Simulation summary

Q: What does DFT (PBEsol) give for a (110)-oriented Au5ScY4 surface (#123) (film 9.9 angstroms in thickness) (remark: doubtful)?
A: The electronic DOS in a window of about ±0.2 eV centered on the Fermi energy is 0.930 states/eV per atom.

Q: What does rVV10 give for Hf2TiSnS8 (C2/m)?
A: The electron effective mass m* is 0.55 m0.

Task: estimate the r²SCAN+SOC result for a neutral lanthanum vacancy defect in Al4Pd2RuLa (#166) (32-site supercell).
Answer: electronic DOS in a window of about ±0.4 eV centered on the Fermi energy 0.368 states/eV per atom

Q: What does HSE06 hybrid DFT give for neutral interstitial hydrogen in Ga3Zn4CuLa2 (#115) (vs. pure elements, 30 atoms/cell) (remark: doubtful: it includes the strain energy of another functional's geometry)?
A: The defect formation enthalpy ΔH_f is -0.45 eV.

Q: What does BLYP give for a (001)-oriented SnRuLa surface (#12) (film 14.9 angstroms in thickness)?
A: The electronic DOS in a window of about ±0.2 eV centered on the Fermi energy is 0.496 states/eV per atom.

Task: estimate the r2SCAN meta-GGA result for PtZr2Ge2 (#12).
Answer: minimum atomic pair distance r_min 2.457 Å

Q: What does r2SCAN meta-GGA give for a (110) thin film of ZnMgSr2 (ca. 8 Å thick, outermost magnesium exchanged for gallium) (remark: doubtful)?
A: The electronic DOS in a window of about ±0.2 eV centered on the Fermi energy is 0.914 states/eV per atom.

Task: estimate the DFT (PBEsol) result for a (110)-oriented C54 TiSi2 surface (#70) (film 4.1 angstroms in thickness).
Answer: γ_surf 2.25 J/m²

Task: estimate the DFT (PBEsol) result for a (11-20)-oriented ZnMgSr surface (#187) (film 4.8 angstroms in thickness) (remark: doubtful).
Answer: electronic DOS in a window of about ±0.2 eV centered on the Fermi energy 0.866 states/eV per atom

Q: What does SevenNet-0 (machine-learned potential) give for RuCo5TiTa (#25)?
A: The Hill shear modulus is 45.37 GPa, the modulus of elasticity (Hill average) is 125.7 GPa, the maximum zone-centre vibrational frequency of the computational cell is 240.0 cm⁻¹, the Poisson's ratio ν_H in the Hill approximation is 0.385, the longitudinal sound velocity v_l (polycrystalline) is 4.811 km s⁻¹ and the v_t (polycrystal) is 2.079 km s⁻¹.

Task: estimate the DFT (PBEsol) result for Al3Cu2NiScY2 (#38).
Answer: electronic DOS in a window of about ±0.4 eV centered on the Fermi energy 0.725 states/eV per atom

Q: What does HSE06 hybrid DFT give for a neutral indium vacancy defect (site 2 of 2) in In2Sc3Y3N8 (#10) (vs. pure elements, 32 atoms/cell) (remark: doubtful: it includes the strain energy of another functional's geometry)?
A: The defect formation enthalpy ΔH_f is 6.75 eV.

Task: estimate the HSE06 hybrid DFT result for the (110) surface of SbAs2Se6 (C2/c) (15.8 Å film).
Answer: vacuum work function 5.03 eV

Q: What does WC give for a freestanding sheet of ZrHfS3Se (#12) (N = 3 layers)?
A: The E_vac − E_VBM is 6.04 eV.

Q: What does r²SCAN-L give for a (010)-oriented Al6Co5Fe surface (#65) (film 12.0 angstroms in thickness) (remark: doubtful: it includes the strain energy of another functional's geometry)?
A: The γ_surf is 2.40 J/m².

Q: What does HSE06+D3(BJ) give for a freestanding sheet of Sn2VS2Se4 (#8) (N = 2 layers)?
A: The largest local magnetic moment (spin contribution) is 1.334 μ_B.

Task: estimate the HSE12s result for a (100)-oriented MgCaBa6 surface (#139) (film 12.7 angstroms in thickness).
Answer: electronic DOS in a window of about ±0.2 eV centered on the Fermi energy 1.296 states/eV per atom

Q: What does HSE06 hybrid DFT give for a (101) thin film of ZnPtTi4 (≈9-Å-thick layer)?
A: The electronic DOS in a window of about ±0.2 eV centered on the Fermi energy is 0.695 states/eV per atom.

Q: What does PET-OMAD-S (machine-learned potential) give for GaZn8Ag2 (#12)?
A: The incompressibility is 88 GPa.

Q: What does r2SCAN meta-GGA give for a (10-11)-oriented Fe3Ge2 surface (#166) (film 8.3 angstroms in thickness)?
A: The electronic DOS in a window of about ±0.2 eV centered on the Fermi energy is 0.559 states/eV per atom, the DOS spin polarization near E_F is -14.15 % and the largest local magnetic moment (spin contribution) is 2.914 μ_B.

Task: estimate the DFT-LDA result for a substitutional gallium impurity at the silicon site (site 1 of 2) in Mo2TiSi2C5 (#156) (site fraction 1/8).
Answer: electronic DOS in a window of about ±0.4 eV centered on the Fermi energy 0.496 states/eV per atom

Task: estimate the BEEF-vdW result for a substitutional lithium impurity at the ruthenium site in CsCl-type RuSi (site fraction 1/16) (remark: doubtful: it includes the strain energy of another functional's geometry).
Answer: energy of substitution 1.77 eV

Q: What does HSEsol give for Rh2Mo (#62)?
A: The electronic DOS in a window of about ±0.4 eV centered on the Fermi energy is 0.469 states/eV per atom.

Q: What does r²SCAN+D3(BJ)-ATM give for a neutral Pd vacancy in pyrite-type PdN2 (Pa-3) (48-atom cell, Pd-rich) (remark: doubtful)?
A: The defect formation enthalpy ΔH_f is -0.05 eV.